Simulation summary

compound & symmetry & functional & Debye temperature from elastic constants [K] \\
\hline
orthorhombic PtPdGeSi & Pmn2₁ & PBEsol & 324.4 \\
orthorhombic KLu₂F₇ & Cmmm & SevenNet-0 (machine-learned potential) & 271.0 \\